At the r2SCAN level, an ordered alloy with Hf on 1 of 16 Cu sites in Cu (Fm-3m) (neutral Cu15Hf cell of symmetry Im-3m) (remark: good to about 1 Å³) shows a ΔV per Hf atom vs. the undoped host of 10.5 Å³.